Computed values

GeSn3O8 in Pmmm
functional: PW91
formation energy from the elements: -1.47 eV per atom

monoclinic ZrTiPd2Si4 in Pm, +3% shear, axes [010] and [001]
functional: PBEsol
mean NN distance: 2.470 Å
distance from palladium to the closest atom in its first coordination shell: 2.467 Å
longest Pd–neighbour distance in the first coordination sphere: 2.790 Å

Cd2ZnS2Se in I-4m2, -0.5% biaxial strain in the (001) plane
functional: PBE0@PBE
computed minimum vertical band gap: 2.713 eV

GaAlAs2 in P3m1, +1.2% biaxial strain in the (0001) plane
functional: CHGNet 0.3.0 (machine-learned potential)
atomic volume: 23.9 Å³ per atom

Hf2TiO6 in P-3m1
functional: PBE
atomic volume: 10.4 Å³ per atom

rhombohedral Ga3AlO6 in R3, +2.4% uniaxial strain parallel to [1-100]
functional: PBEsol
avg. transverse strain εT: -0.692 %

monoclinic Ti3VO8 in P2/m
functional: LDA
remark: doubtful: it includes the strain energy of another functional's geometry
formation energy from the elements: -3.19 eV per atom

YSbO4 in I41/amd
functional: PBEsol
atomic volume: 14.6 Å³ per atom